compound; symmetry; case; theory; remark; result
reaction Mo((CH3)3CN)2Cl* → Mo((CH3)3CN)2* + Cl* on Mo(110); -; -; harmonic transition-state theory on optB88-vdW//rev-vdW-DF2; "the same calculation in rev-vdW-DF2 missed its lab check on barriers; the barrier may be too low, as DFT didn't follow the whole path"; "log10 of the forward rate coefficient in s⁻¹ at 200 °C 9.5; log10 of the forward rate coefficient in s⁻¹ at 300 °C 10.0; log10 of the forward rate coefficient in s⁻¹ at 400 °C 10.3"
CoCp2 adsorbed on bare Ru(0001); -; coverage 0.99 per nm², intact; rev-vdW-DF2; -; shortest C_ads–Ru_surf bond distance 2.33 Å
amorphous InGaZnO4; -; "O atom (bonded to 2 In and 1 Ga; 3.31 Å from the defect) at an O vacancy (charge +2; the missing O was bonded to 1 In and 2 Ga; nearest metals Ga at 1.9 Å, Ga at 2.2 Å, In at 2.3 Å, Zn at 2.8 Å and Zn at 2.9 Å)"; r2SCAN; "not checked against measurements; a learned potential made the glass; without the cell's charged background, about 0.2 eV higher per unit of positive charge; with the core hole its sign may differ"; "initial-state O 1s binding energy relative to the average for oxygen in the defect-free film 0.20 eV; initial-state O 1s core-level binding energy shift relative to the same atom in the defect-free structure 0.78 eV"
6-atom tungsten cluster on the α-cristobalite SiO2(101) surface functionalized with 4.9 NH2 groups per nm²; -; lowest-energy structure found, unreacted with the surface; HSE06+D3(BJ)//r2SCAN+rVV10; "the same calculation in r2SCAN+rVV10 missed its lab check; may include a change of the surface itself; rests on an intact structure that is metastable against reacting with the surface; the program warned about an electronic state; the surface is metastable, as it has a lower form"; "energy gain per atom on clustering of isolated adatoms (positive if clustering is favourable) 3.58 eV; Eb = (E_slab + n E_atom − E_cluster/slab)/n 4.60 eV; fragmentation energy, N → 4 + 2 atoms, both fragments adsorbed 5.95 eV"
pristine (0001) face of the α polymorph of Al2O3; -; ordered monolayer of the thiol C11H24OS (R-SH → RS* + H*, R = 11-hydroxyundecyl, H* on a surface anion), 5.11 molecules per square nanometre, with 1 in the computational cell; optB88-vdW on rev-vdW-DF2 geometries; "this kind of calculation missed its lab check; such changes were mostly too negative"; coating-induced vacuum level shift without band bending 0.92 eV
Se–Bi pair (neutral atoms, isolated); -; Φ = V/VC, with VC the bare-nucleus Coulomb repulsion, lowest electronic state found; scalar-relativistic r2SCAN; not checked against measurements; "interatomic screening function at 0.8 Å separation 0.0127; interatomic screening function at 0.9 Å separation 0.00882; interatomic screening function at 1 Å separation 0.00614"
HfO2(-111) (monoclinic, hydroxylated, 2.3 terminal OH nm⁻² + 2.3 bridging OH nm⁻²); -; "surface O atom (bonded to 2 H and Hf; 0.2 Å above the adsorbate-free surface's top heavy atom) beside intact adsorbed MoOCl4, surface concentration Γ = 0.76 nm⁻²"; r2SCAN+rVV10; "partly dissociated, with a bond stretched by over 18%; a bond of the surface opens"; "length of the O–H bond 0.97 Å; length of the O–Hf bond 2.27 Å"
3R-stacked bilayer WS2 (AbA BcB); -; in-plane lattice strained -1% along both axes, site letters run upward, cations lowercase and anions uppercase; rev-vdW-DF2; not checked against measurements; "potential step ΔV (upper minus lower vacuum) -57.5 mV; interlayer shear mode of rigid layers 17.4 cm⁻¹; rigid-layer breathing mode frequency 29.5 cm⁻¹; K-point splitting of the top two valence bands 65 meV; atom-averaged electrostatic potential of the upper layer minus that of the lower layer -56.3 mV"
lithium interstitial in amorphous ZnSnO3; -; EF = Eg/2 above the VBM; PBEsol on r2SCAN geometries; "not checked against measurements; a learned potential made the glass"; thermodynamically stable charge state 1 e
extra Sr atom in fluorosilicate glass (SiOF) with 7% F; -; charge state q = +2, arithmetic mean over cells; r2SCAN; the glass is a bond-switching model; "Bader net charge qB of Sr at the initial site of the migration path 1.78 e; M_tot at the migration IS 0 Bohr magnetons; closest-atom distance from Sr at the starting site for migration 2.55 Å; network deformation energy of the glass in the initial configuration of the diffusion hop 1.22 eV"
Zr2Si (dizirconium silicide); I4/mcm, no. 140; off-center Cl on Zr's site; r2SCAN + defect scattering theory; not checked against measurements; "orientationally averaged specific residual resistivity (dilute limit) 67.6 μΩ cm per at.%; specific residual resistivity along the a axis (dilute limit) 86.8 μΩ cm per at.%; dilute-limit defect resistivity per at.% for current along c 29.3 μΩ cm per at.%"
reaction Ni(iPr-amd)2* → Ni(CH3CH(CH3)NC(CH3)NC(CH3)CH3)(iPr-amd)* + H* on Ni-terminated δ-Ni2Si(100) (axes b < a < c); -; iPr-amd: N,N'-diisopropylacetamidinate; optB88-vdW//rev-vdW-DF2; "the same calculation in rev-vdW-DF2 missed its lab check; the barrier may be too low, as DFT didn't follow the whole path"; "forward activation barrier from the adsorbed reactant 0.97 eV; Ea,app (from the gas-phase reactant) -2.44 eV"
gaseous triethoxoantimony (Sb(OEt)3); -; Sb atom (bonded to 3 O), single molecule in vacuum; r2SCAN on r2SCAN+rVV10 geometries; -; "Bader effective charge of antimony in the ground state 1.87 e; Sb Bader charge (core-hole state, incl. hole charge) 2.25 e"
Ir(111), with a quarter layer of O in fcc hollows (2×2); -; N atom (bonded to 2 C, and to Ir of the surface) of intact adsorbed pyridine, coverage 0.98 per nm²; RPBE ΔSCF on r2SCAN+rVV10 geometries; "not checked against measurements; at best metastable, as a reacted form is lower"; core-level N 1s binding-energy shift (relative to N bonded to 2 C in gaseous pyridine, after adding the adsorbate-free surface's work function) 0.35 eV
Si-substituted SnO2 (P42/mnm, 3.12% of the Sn sublattice, dopant concentration 8.6×10²⁰ cm⁻³); -; periodic array of neutral dopants, at the undoped r2SCAN lattice, site symmetry mmm; r2SCAN; not checked against measurements; "mean Si nearest-neighbour bond length 1.858 Å; distance from Si to its closest neighboring atom 1.842 Å; longest bond distance from Si to its first coordination shell 1.889 Å; magnitude of the Si off-centring from the lattice site 0.00 Å; average first-nearest-neighbor (1NN) distance at the host site prior to substitution 2.064 Å"
wurtzite AlN with B on 4.17% of the cation sites; -; (0001) film at +3% biaxial strain, one quasi-random Al46B2N48 cell; r2SCAN+rVV10; this method missed its lab check; thickness coupling coefficient kt² 14.7 %
isolated O adatom on a free-standing β-As monolayer; -; -; dielectric-dependent range-separated hybrid r2SCAN; "an unsure charge correction; such values missed their lab check"; "ε(0/2−) − Ev 3.19 eV; Ec − ε(0/2−) -0.11 eV; position of the 0/-2 defect transition level relative to E_vac -3.10 eV"
pristine RuAl(110); -; Cl atom (bonded to Al and 2 Ru of the surface) of reacted TaCl5 (split into Cl4Ta (on Al and Ru) and Cl (on Al and Ru)), surface concentration Γ = 1.00 nm⁻²; r2SCAN+rVV10; other products may be lower; "r(Cl_ads–Al_surf) 2.42 Å; shortest Cl(adsorbate)–Ru(surface) bond length 2.46 Å; longest Cl–Ru bond length to the surface 2.48 Å; height along the surface normal, measured from the adsorbate-free slab's topmost heavy atom 1.9 Å"
SrTiO3 (perovskite, 4 f.u. cell, 3 Ba in place of Sr); -; lowest arrangement found, (001) film at 0% biaxial strain, space group Pm, pseudocubic axes a ≤ b; LDA; "the same calculation in r2SCAN+rVV10 missed its lab check; for one orientation of the dopants; the cell is polar, so this may be a frozen ferroelectric's response; r2SCAN+rVV10 missed a lab check of how strain shifts anatase's soft mode; omits the quantum motion that keeps real SrTiO3 non-polar"; "frequency of the a-polarised soft phonon 94 cm⁻¹; soft-mode frequency ωs in the b direction 94 cm⁻¹; soft-mode frequency along the c axis 101 cm⁻¹; fractional soft-mode contribution to ε_ion along a 0.20; fraction of the b-axis ionic permittivity due to the soft mode 0.20; c-axis soft-mode contribution normalized to the c-axis ionic dielectric constant 0.16"
hexagonal gallium(III) nitride; -; gallium antisite on the nitrogen site (GaN), N↑ − N↓ equivalent to 2 μB at q = +2 and 3 μB at q = +1; DD-r2SCAN; -; "generalized coordinate change ΔQ, charge states +2/+1 2.76 amu^½ Å; largest atom displacement on changing charge state, +2/+1 0.28 Å"
silicon-I; -; complex of a palladium substitutional and a hydrogen interstitial (Pd_Si–H_i), N↑ − N↓ equivalent to 1 μB at q = 0 and 0 μB at q = -1; DD-r2SCAN; the spin is unsure; "generalized coordinate change ΔQ, charge states 0/-1 2.68 amu^½ Å; largest atom displacement on changing charge state, 0/-1 0.76 Å"
gaseous GaH2(NHMe); -; name: dihydrido(methylamido)gallium; B2GP-PLYP-D3(BJ)//ωB97X-D3(BJ); not checked against measurements; IP_ad 8.39 eV
NH adsorbed on the Co(0001) surface; -; -; rev-vdW-DF2; this method missed its lab check; formation energy w.r.t. NH3(g) + H2(g) -0.36 eV
1T-ZrS2 monolayer, free-standing, with adjacent upper-face and lower-face S vacancies at minimum separation and one Pt atom; -; saddle-point geometry for through-sheet diffusion; r2SCAN+rVV10; the spin state depends on the k-mesh; "local magnetic moment on the Pt atom from Hirshfeld partitioning 0.02 Bohr magnetons; net magnetic moment (spin) 2 Bohr magnetons"